DFT results

1. ZnInGaO4 (R3m), N on O's site, ordered model, (3 Ga + 1 Zn)-coordinated O site, neutral, 1 unpaired electron, 1e20 defects/cm³: r²SCAN + T-matrix and Boltzmann transport (remark: this method missed its lab check; leaves out scattering by the defect's spin or reorientation; the real, disordered material conducts heat much less well) mean phonon-defect scattering rate at 0.5 THz (mass perturbation only) 4.6e-06 ns⁻¹, mean phonon-defect scattering rate at 1 THz (mass perturbation only) 7e-05 ns⁻¹, mean phonon-defect scattering rate at 1.5 THz (mass perturbation only) 0.00035 ns⁻¹, mean phonon-defect scattering rate at 2 THz (mass perturbation only) 0.00095 ns⁻¹, mean phonon-defect scattering rate at 3 THz (mass perturbation only) 0.0047 ns⁻¹, mean phonon-defect scattering rate at 4 THz (mass perturbation only) 0.011 ns⁻¹
2. AlN, Ca dopant on an Al site (Ca(Al)), defects of charge -1 at 1 × 10²⁰ cm⁻³, no scattering by free electrons or holes: HSE06 (partly with r²SCAN force constants) + T-matrix and Boltzmann transport (remark: the same calculation in r2SCAN missed its lab check on dopants that give free carriers) mean phonon-defect scattering rate at 2 THz (mass perturbation only) 0.029 ns⁻¹, mean phonon-defect scattering rate at 3 THz (mass perturbation only) 0.16 ns⁻¹, mean phonon-defect scattering rate at 4 THz (mass perturbation only) 0.60 ns⁻¹, mean phonon-defect scattering rate at 6 THz (mass perturbation only) 6.0 ns⁻¹, mean phonon-defect scattering rate at 8 THz (mass perturbation only) 22 ns⁻¹, mean phonon-defect scattering rate at 12 THz (mass perturbation only) 19 ns⁻¹
3. 3C-SiC (F-43m), Co on C's site, charge +1, Co relaxed off the site, like an interstitial beside a vacancy, no free-carrier scattering, 1e20 defects/cm³: HSE06 (partly with r²SCAN force constants) + T-matrix and Boltzmann transport (remark: the same calculation in r2SCAN missed its lab check on dopants that give free carriers; from a small supercell, whose images affect the defect strongly; rough, as a distortion around the defect is nearly unstable) mean phonon-defect scattering rate at 2 THz (mass perturbation only) 0.20 ns⁻¹, mean phonon-defect scattering rate at 3 THz (mass perturbation only) 1.3 ns⁻¹, mean phonon-defect scattering rate at 4 THz (mass perturbation only) 5.5 ns⁻¹, mean phonon-defect scattering rate at 6 THz (mass perturbation only) 77 ns⁻¹, mean phonon-defect scattering rate at 8 THz (mass perturbation only) 120 ns⁻¹, mean phonon-defect scattering rate at 12 THz (mass perturbation only) 48 ns⁻¹
4. bixbyite In2O3, Si dopant on an In site (Si(In)), 1 × 10²⁰ cm⁻³ defects in the +1 charge state on S6 indium sites, excluding phonon scattering by free carriers: r²SCAN + T-matrix and Boltzmann transport (remark: this method missed its lab check on dopants that give free carriers) mean phonon-defect scattering rate at 0.5 THz (mass perturbation only) 0.0087 ns⁻¹, mean phonon-defect scattering rate at 1 THz (mass perturbation only) 0.13 ns⁻¹, mean phonon-defect scattering rate at 1.5 THz (mass perturbation only) 0.63 ns⁻¹, mean phonon-defect scattering rate at 2 THz (mass perturbation only) 2.0 ns⁻¹, mean phonon-defect scattering rate at 3 THz (mass perturbation only) 16 ns⁻¹, mean phonon-defect scattering rate at 4 THz (mass perturbation only) 28 ns⁻¹
5. α-Al2O3 (R-3c), Sb on Al's site, neutral, 1e20 defects/cm³: HSE06 (partly with r²SCAN force constants) + T-matrix and Boltzmann transport (remark: the same calculation in r2SCAN missed its lab check) mean phonon-defect scattering rate at 2 THz (mass perturbation only) 1.3 ns⁻¹, mean phonon-defect scattering rate at 3 THz (mass perturbation only) 12 ns⁻¹, mean phonon-defect scattering rate at 4 THz (mass perturbation only) 110 ns⁻¹, mean phonon-defect scattering rate at 6 THz (mass perturbation only) 140 ns⁻¹, mean phonon-defect scattering rate at 8 THz (mass perturbation only) 75 ns⁻¹, mean phonon-defect scattering rate at 12 THz (mass perturbation only) 41 ns⁻¹
6. ZnO, N dopant on an O site (N(O)), defects of charge -1 at 1 × 10²⁰ cm⁻³, no scattering by free electrons or holes: PBEsol (partly with r²SCAN force constants) + T-matrix and Boltzmann transport (remark: the same calculation in r2SCAN missed its lab check on dopants that give free carriers) mean phonon-defect scattering rate at 1.5 THz (mass perturbation only) 0.00077 ns⁻¹, mean phonon-defect scattering rate at 2 THz (mass perturbation only) 0.0024 ns⁻¹, mean phonon-defect scattering rate at 3 THz (mass perturbation only) 0.019 ns⁻¹, mean phonon-defect scattering rate at 4 THz (mass perturbation only) 0.015 ns⁻¹
7. MgO, C dopant on a Mg site (C(Mg)), q = -2, spin moment 2 μB, C relaxed off-site into an interstitial-vacancy-like configuration, defect density 1e20 cm⁻³, without phonon-carrier scattering: r²SCAN + T-matrix and Boltzmann transport (remark: this method missed its lab check on dopants that give free carriers; leaves out scattering by the defect's spin or reorientation) mean phonon-defect scattering rate at 2 THz (mass perturbation only) 0.022 ns⁻¹, mean phonon-defect scattering rate at 3 THz (mass perturbation only) 0.11 ns⁻¹, mean phonon-defect scattering rate at 4 THz (mass perturbation only) 0.36 ns⁻¹, mean phonon-defect scattering rate at 6 THz (mass perturbation only) 1.9 ns⁻¹, mean phonon-defect scattering rate at 8 THz (mass perturbation only) 8.3 ns⁻¹, mean phonon-defect scattering rate at 12 THz (mass perturbation only) 14 ns⁻¹
8. zinc-blende GeSi (F-43m), Re on Si's site, ordered model, charge -1, no free-carrier scattering, 1e20 defects/cm³: PBEsol (partly with r²SCAN force constants) + T-matrix and Boltzmann transport (remark: the same calculation in r2SCAN missed its lab check on dopants that give free carriers; the real, disordered material conducts heat much less well) mean phonon-defect scattering rate at 0.5 THz (mass perturbation only) 0.062 ns⁻¹, mean phonon-defect scattering rate at 1 THz (mass perturbation only) 1.5 ns⁻¹, mean phonon-defect scattering rate at 1.5 THz (mass perturbation only) 21 ns⁻¹, mean phonon-defect scattering rate at 2 THz (mass perturbation only) 180 ns⁻¹, mean phonon-defect scattering rate at 3 THz (mass perturbation only) 32 ns⁻¹, mean phonon-defect scattering rate at 4 THz (mass perturbation only) 33 ns⁻¹
9. β-Ga2O3 (C2/m), N dopant on an O site (N(O)), threefold-coordinated O site with two tetrahedral Ga neighbors, neutral charge state, 1 unpaired electron, defect concentration 1 × 10²⁰ cm⁻³: HSE06 (partly with r²SCAN force constants) + T-matrix and Boltzmann transport (remark: the same calculation in r2SCAN missed its lab check; leaves out scattering by the defect's spin or reorientation) mean phonon-defect scattering rate at 1.5 THz (mass perturbation only) 0.00029 ns⁻¹, mean phonon-defect scattering rate at 2 THz (mass perturbation only) 0.0010 ns⁻¹, mean phonon-defect scattering rate at 3 THz (mass perturbation only) 0.0042 ns⁻¹, mean phonon-defect scattering rate at 4 THz (mass perturbation only) 0.015 ns⁻¹, mean phonon-defect scattering rate at 6 THz (mass perturbation only) 0.34 ns⁻¹
10. wurtzite GaN (P63mc), Co on Ga's site, charge -1, 3 unpaired electrons, no free-carrier scattering, 1e20 defects/cm³: PBEsol (partly with r²SCAN force constants) + T-matrix and Boltzmann transport (remark: the same calculation in r2SCAN missed its lab check on dopants that give free carriers; leaves out scattering by the defect's spin or reorientation) mean phonon-defect scattering rate at 1 THz (mass perturbation only) 0.0012 ns⁻¹, mean phonon-defect scattering rate at 1.5 THz (mass perturbation only) 0.0061 ns⁻¹, mean phonon-defect scattering rate at 2 THz (mass perturbation only) 0.020 ns⁻¹, mean phonon-defect scattering rate at 3 THz (mass perturbation only) 0.12 ns⁻¹, mean phonon-defect scattering rate at 4 THz (mass perturbation only) 0.68 ns⁻¹, mean phonon-defect scattering rate at 6 THz (mass perturbation only) 3.7 ns⁻¹
11. C (Fd-3m), substitutional Be impurity (Be(C)), defects of charge -2 at 1 × 10²⁰ cm⁻³, no scattering by free electrons or holes: PBEsol (partly with r²SCAN force constants) + T-matrix and Boltzmann transport (remark: the same calculation in r2SCAN missed its lab check on dopants that give free carriers; from a small supercell, whose images affect the defect strongly) mean phonon-defect scattering rate at 4 THz (mass perturbation only) 0.0028 ns⁻¹, mean phonon-defect scattering rate at 6 THz (mass perturbation only) 0.014 ns⁻¹, mean phonon-defect scattering rate at 8 THz (mass perturbation only) 0.047 ns⁻¹, mean phonon-defect scattering rate at 12 THz (mass perturbation only) 0.28 ns⁻¹, mean phonon-defect scattering rate at 16 THz (mass perturbation only) 1.3 ns⁻¹, mean phonon-defect scattering rate at 24 THz (mass perturbation only) 5.5 ns⁻¹
12. AlAs, Sn dopant on an Al site (Sn(Al)), defects of charge +1 at 1 × 10²⁰ cm⁻³, no scattering by free electrons or holes: PBEsol (partly with r²SCAN force constants) + T-matrix and Boltzmann transport (remark: the same calculation in r2SCAN missed its lab check on dopants that give free carriers) mean phonon-defect scattering rate at 0.5 THz (mass perturbation only) 0.032 ns⁻¹, mean phonon-defect scattering rate at 1 THz (mass perturbation only) 0.75 ns⁻¹, mean phonon-defect scattering rate at 1.5 THz (mass perturbation only) 9.2 ns⁻¹, mean phonon-defect scattering rate at 2 THz (mass perturbation only) 79 ns⁻¹, mean phonon-defect scattering rate at 3 THz (mass perturbation only) 27 ns⁻¹, mean phonon-defect scattering rate at 4 THz (mass perturbation only) 24 ns⁻¹
13. beta-Si3N4, Sb dopant on a Si site (Sb(Si)), 1×10²⁰ cm⁻³ defects in the -1 charge state, Sb displaced on relaxation into an interstitial–vacancy-like pair, without phonon–carrier scattering: r²SCAN + T-matrix and Boltzmann transport (remark: this method missed its lab check on dopants that give free carriers; this method makes the pure crystal's conductivity far too high) mean phonon-defect scattering rate at 2 THz (mass perturbation only) 1.9 ns⁻¹, mean phonon-defect scattering rate at 3 THz (mass perturbation only) 19 ns⁻¹, mean phonon-defect scattering rate at 4 THz (mass perturbation only) 76 ns⁻¹, mean phonon-defect scattering rate at 6 THz (mass perturbation only) 190 ns⁻¹, mean phonon-defect scattering rate at 8 THz (mass perturbation only) 90 ns⁻¹, mean phonon-defect scattering rate at 12 THz (mass perturbation only) 66 ns⁻¹
14. monoclinic HfO2 (P21/c), In dopant on a Hf site (In(Hf)), defects of charge -1 at 1 × 10²⁰ cm⁻³, no scattering by free electrons or holes: PBEsol (partly with r²SCAN force constants) + T-matrix and Boltzmann transport (remark: the same calculation in r2SCAN missed its lab check on dopants that give free carriers; the host's anharmonic force constants fit less well than usual) mean phonon-defect scattering rate at 1.5 THz (mass perturbation only) 0.16 ns⁻¹, mean phonon-defect scattering rate at 2 THz (mass perturbation only) 0.55 ns⁻¹, mean phonon-defect scattering rate at 3 THz (mass perturbation only) 3.9 ns⁻¹, mean phonon-defect scattering rate at 4 THz (mass perturbation only) 16 ns⁻¹, mean phonon-defect scattering rate at 6 THz (mass perturbation only) 28 ns⁻¹, mean phonon-defect scattering rate at 8 THz (mass perturbation only) 33 ns⁻¹
15. monoclinic ZrO2, In dopant on a Zr site (In(Zr)), defects of charge -1 at 1 × 10²⁰ cm⁻³, no scattering by free electrons or holes: HSE06 (partly with r²SCAN force constants) + T-matrix and Boltzmann transport (remark: the same calculation in r2SCAN missed its lab check on dopants that give free carriers; the host's anharmonic force constants fit less well than usual) mean phonon-defect scattering rate at 1.5 THz (mass perturbation only) 0.035 ns⁻¹, mean phonon-defect scattering rate at 2 THz (mass perturbation only) 0.13 ns⁻¹, mean phonon-defect scattering rate at 3 THz (mass perturbation only) 1.1 ns⁻¹, mean phonon-defect scattering rate at 4 THz (mass perturbation only) 4.5 ns⁻¹, mean phonon-defect scattering rate at 6 THz (mass perturbation only) 6.0 ns⁻¹, mean phonon-defect scattering rate at 8 THz (mass perturbation only) 5.0 ns⁻¹
16. cubic BAs (F-43m), P dopant on a B site (P(B)), defects of charge +2 at 1 × 10²⁰ cm⁻³, no scattering by free electrons or holes: HSE06 (partly with r²SCAN force constants) + T-matrix and Boltzmann transport (remark: the same calculation in r2SCAN missed its lab check on dopants that give free carriers; from a small supercell, whose images affect the defect strongly) mean phonon-defect scattering rate at 1.5 THz (mass perturbation only) 0.016 ns⁻¹, mean phonon-defect scattering rate at 2 THz (mass perturbation only) 0.054 ns⁻¹, mean phonon-defect scattering rate at 3 THz (mass perturbation only) 0.35 ns⁻¹, mean phonon-defect scattering rate at 4 THz (mass perturbation only) 1.9 ns⁻¹, mean phonon-defect scattering rate at 6 THz (mass perturbation only) 4.4 ns⁻¹, mean phonon-defect scattering rate at 8 THz (mass perturbation only) 1.2 ns⁻¹
17. InAs, Hf dopant on an In site (Hf(In)), defects of charge +1 at 1 × 10²⁰ cm⁻³, no scattering by free electrons or holes: HSE06 (partly with r²SCAN force constants) + T-matrix and Boltzmann transport (remark: the same calculation in r2SCAN missed its lab check on dopants that give free carriers) mean phonon-defect scattering rate at 0.5 THz (mass perturbation only) 0.019 ns⁻¹, mean phonon-defect scattering rate at 1 THz (mass perturbation only) 0.69 ns⁻¹, mean phonon-defect scattering rate at 1.5 THz (mass perturbation only) 16 ns⁻¹, mean phonon-defect scattering rate at 2 THz (mass perturbation only) 7.8 ns⁻¹
18. c-BN, Zr dopant on a B site (Zr(B)), defects of charge +1 at 1 × 10²⁰ cm⁻³, no scattering by free electrons or holes: HSE06 (partly with r²SCAN force constants) + T-matrix and Boltzmann transport (remark: the same calculation in r2SCAN missed its lab check on dopants that give free carriers; from a small supercell, whose images affect the defect strongly) mean phonon-defect scattering rate at 3 THz (mass perturbation only) 1.2 ns⁻¹, mean phonon-defect scattering rate at 4 THz (mass perturbation only) 5.2 ns⁻¹, mean phonon-defect scattering rate at 6 THz (mass perturbation only) 96 ns⁻¹, mean phonon-defect scattering rate at 8 THz (mass perturbation only) 620 ns⁻¹, mean phonon-defect scattering rate at 12 THz (mass perturbation only) 86 ns⁻¹, mean phonon-defect scattering rate at 16 THz (mass perturbation only) 62 ns⁻¹